Calculated properties

CsTlIn2I4 [P2/m], +0.5% uniaxial strain along [010] by DFT-HSE06 -> calculated band gap 2.66 eV
K3NaSe2 [P-4m2] by optB88-vdW -> calculated smallest direct gap 2.095 eV
CaLaCoGa [F-43m] by PET-OMat-S (machine-learned potential) (remark: not the ground state) -> bulk modulus 44 GPa
Cu5Ge [C2/m] by DFT-HSE06 -> calculated band gap 0.00 eV
InPO₂S₂ [P1], lattice fixed to that of GaPO₂S₂ by DD-RSH-CAM -> calculated band gap 4.55 eV
SO₂ [P2₁2₁2₁], [001], [010] shear strain component = +1.5% by HSE06+D3 -> mean distance to the nearest neighbour 1.423 Å, shortest distance from S to its first shell of neighbours 1.422 Å, longest distance from S to its first shell of neighbours 1.425 Å
Li₅HF₄ [R-3m] by DFT-PBEsol -> lowest optical phonon at the zone centre (negative if imaginary) 109.6 cm⁻¹, mean electronic relative permittivity 2.380, long-wavelength refractive index (mean over directions) 1.543, birefringence (extraordinary less ordinary index) -0.050
ordered Sn₀.₂₅Si₀.₂₅Ge₀.₅ [Pm], uniaxial [010] strain of +2%, laterally clamped by DFT-r2SCAN -> lowest optical phonon at the zone centre (negative if imaginary) 51.78 cm⁻¹
MgPdCuGe [F-43m] by MACE-MPA-0 (machine-learned potential) -> elastic constant C11 94.47 GPa, elastic constant C12 96.45 GPa, elastic constant C44 25.27 GPa
Cs₄ZnP₂ [R-3m], +0.8% biaxial strain parallel to (0001) by DFT-HSE06 -> calculated smallest direct gap 1.759 eV
chalcopyrite MgGeP₂, at p = 1.5 GPa by DFT-PBEsol -> lowest optical phonon at the zone centre (negative if imaginary) 95.43 cm⁻¹
HgIn₂Te₂Se₂ [P2] by AM05 -> formation energy -0.36 eV/atom
Rb₄AuI₃ [Cmmm], at p = 2 GPa by CAM-B3LYP -> calculated smallest direct gap 6.644 eV
ordered Sc₀.₅Al₀.₅BN₂ [Pm] by GW (G₀W₀@r²SCAN) -> calculated smallest direct gap 3.669 eV
ordered Mo₀.₅W₁.₅Nb [P4/mmm] by HISS -> bulk modulus 284 GPa
NaAgCaPbCl₆ [R3] by r²SCAN+rVV10 -> formation energy -1.81 eV/atom
BaCdO₂ [R-3m] by DFT-PBEsol -> formation energy -1.77 eV/atom
SrAu₂GeS₂Se₂ [C2] by TM -> volume 25.0 Å³/atom
ReFeNi [P3m1] by DFT-HSE06 (remark: not the ground state; doubtful) -> volume 13.1 Å³/atom
ScSH [P-6m2] by DFT-HSE06 -> calculated smallest direct gap 1.706 eV
Sc2Ag2AlGa [Amm2] by optPBE-vdW -> volume 19.0 Å³/atom
Be₂Si₂P₃Bi [C2] by PET-OMat-S (machine-learned potential) -> bulk modulus 76 GPa
Ba₃Sr₄O₇ [Immm] by DFT-r2SCAN -> lattice constant a 3.763 Å, lattice constant b 5.337 Å, lattice constant c 26.47 Å, density 5.465 g/cm³, mean distance to the nearest neighbour 2.609 Å, shortest distance from Sr to its first shell of neighbours 2.515 Å
SrPt2Al9 [P6/mmm] by MACE-MPA-0 (machine-learned potential) -> shear modulus (Hill average) 34.60 GPa, Young's modulus (Hill average) 91.61 GPa, elastic constant C11 144.6 GPa, elastic constant C12 85.92 GPa, elastic constant C13 60.32 GPa, elastic constant C33 101.6 GPa